Simulation summary

triclinic C12H18N2O4 in P-1 by r2SCAN+rVV10 → number of 2p electrons per carbon atom in filled states 2.8, centre of gravity of the occupied C 2p states with respect to the top of the valence band -5.11 eV, number of 1s electrons per hydrogen atom in filled states 0.7, centre of gravity of the occupied H 1s states with respect to the top of the valence band -5.64 eV, number of 2p electrons per oxygen atom in filled states 4.7, centre of gravity of the occupied O 2p states with respect to the top of the valence band -2.93 eV
cubic zirconium palladium oxide Zr4Pd2O in Fd-3m by r2SCAN → number of 4d electrons per zirconium atom in filled states 2.9, band center ε_4d − EF of occupied Zr states -2.22 eV, number of 4d electrons per palladium atom in filled states 9.1, band center ε_4d − EF of occupied Pd states -3.94 eV, number of 2p electrons per oxygen atom in filled states 4.9, band center ε_2p − EF of occupied O states -7.08 eV
orthorhombic magnesium cadmium selenide MgCdSe2 in Pmc21 by r2SCAN+rVV10 → number of 4d electrons per cadmium atom in filled states 10, centre of gravity of the occupied Cd 4d states with respect to the top of the valence band -7.50 eV, number of 4p electrons per selenium atom in filled states 5.3, centre of gravity of the occupied Se 4p states with respect to the top of the valence band -1.67 eV
monoclinic C16H14CdN4O2Se2 in P21/c by r2SCAN+rVV10 → number of 2p electrons per nitrogen atom in filled states 3.7, centre of gravity of the occupied N 2p states with respect to the top of the valence band -3.98 eV, number of 1s electrons per hydrogen atom in filled states 0.7, centre of gravity of the occupied H 1s states with respect to the top of the valence band -5.66 eV, number of 4p electrons per selenium atom in filled states 4.3, centre of gravity of the occupied Se 4p states with respect to the top of the valence band -1.48 eV
monoclinic rubidium thallium mercury bromide RbTlHg2Br6 in C2/c by r2SCAN+rVV10 → number of 4p electrons per rubidium atom in filled states 6.0, centre of gravity of the occupied Rb 4p states with respect to the top of the valence band -9.34 eV, number of 6s electrons per thallium atom in filled states 2.0, centre of gravity of the occupied Tl 6s states with respect to the top of the valence band -3.23 eV, number of 6p electrons per thallium atom in filled states 0.8, number of 5d electrons per mercury atom in filled states 10
rhombohedral Cs8OCl3F3 in R-3m by r2SCAN+rVV10 → number of 5p electrons per cesium atom in filled states 5.9, centre of gravity of the occupied Cs 5p states with respect to the top of the valence band -8.45 eV, number of 2p electrons per oxygen atom in filled states 5.4, centre of gravity of the occupied O 2p states with respect to the top of the valence band -0.06 eV, number of 3p electrons per chlorine atom in filled states 5.8, centre of gravity of the occupied Cl 3p states with respect to the top of the valence band -2.89 eV
triclinic Li2FeIn(P2O7)2 in P1 by r2SCAN+U → number of 3d electrons per iron atom in filled states 5.6, centre of gravity of the occupied Fe 3d states with respect to the top of the valence band -5.59 eV, number of 5s electrons per indium atom in filled states 0.5, centre of gravity of the occupied In 5s states with respect to the top of the valence band -6.24 eV, number of 5p electrons per indium atom in filled states 0.7, centre of gravity of the occupied In 5p states with respect to the top of the valence band -4.66 eV
PdSe6Cl2 in P21/c by r2SCAN+rVV10 → number of 4d electrons per palladium atom in filled states 8.9, centre of gravity of the occupied Pd 4d states with respect to the top of the valence band -2.35 eV, number of 4p electrons per selenium atom in filled states 4.0, centre of gravity of the occupied Se 4p states with respect to the top of the valence band -3.23 eV, number of 3p electrons per chlorine atom in filled states 5.5, centre of gravity of the occupied Cl 3p states with respect to the top of the valence band -2.77 eV